Crystal  Space group  Theory  Result
C₁₀H₂₈Cl₄N₄O₄  P1̄  r²SCAN + SOC  valence-band spin-splitting energy 0.00 meV; valence-band spin-splitting constant 0.00 eV Å; spin splitting ΔCB 0.00 meV; linear spin-splitting coefficient of the conduction band 0.00 eV Å
Ag₂GeSeS₂  Cmc2₁  r²SCAN + SOC  valence-band spin-splitting energy 29 meV; spin splitting ΔCB 2 meV; linear spin-splitting coefficient of the conduction band 0.22 eV Å
Ag3Sc3TiS8  R-3m  r²SCAN + SOC  valence-band spin-splitting energy 0.00 meV; valence-band spin-splitting constant 0.00 eV Å; spin splitting ΔCB 0.00 meV; linear spin-splitting coefficient of the conduction band 0.00 eV Å
RbNbCl6  R-3  r²SCAN + SOC  valence-band spin-splitting energy 0.00 meV; valence-band spin-splitting constant 0.00 eV Å; spin splitting ΔCB 0.00 meV; linear spin-splitting coefficient of the conduction band 0.00 eV Å